Formula	Space group	System	Theory	Index of refraction of the film at 414 nm	Optical constant k of the film at 414 nm
Ag3Ru4Te8SeCl	Pmn21	gap: HSE06, wavelength: 414, period: 114, width: 34, height: 170	r2SCAN, with independent particles	3.77	2.33